First-principles data

An O atom (bonded to 1 In, 1 Ga and 1 Zn; 2.58 Å from the defect) at interstitial H (charge -1; as a hydroxyl; nearest metals Zn at 2.5 Å, In at 2.6 Å, Zn at 2.6 Å, In at 3.0 Å and Zn at 3.0 Å) in reduced-density amorphous InGaZnO4 (ρ = 4.75 g cm⁻³) was studied in LAK on r2SCAN geometries (remark: such values missed their lab check; a learned potential made the glass; it may ionize in a larger cell; metals trap two of the electrons, and in HSE06 such forms are almost never as stable as charge +1), where its nuclear quadrupole coupling constant C_Q of ¹⁷O equals 4.27 MHz. The etch step (*O)2Si(OH)2 + H2O(g) → (*O)Si(OH)3 + *OH (H2O breaking the Si-O back bond, with a neighbouring group of the surface as the proton's relay; once the site has reacted with 1 H2O) on amorphous SiO2 with 4.1 OH per nm² (at the Si that starts bonded to O at 1.61, O at 1.63, O at 1.63 and O at 1.63 Å, whose 1.63 Å bond breaks, 1.45 nm² cell) was studied in r2SCAN+rVV10 (remark: not checked against measurements; one patch of a glass that a learned potential made; one site of one small amorphous model; the surface is metastable, as it has a lower form), where its energy change on adsorption of the intact reactant (negative if bound) equals -0.77 eV and its reaction energy ΔEr (product relative to isolated reactants) equals -0.35 eV.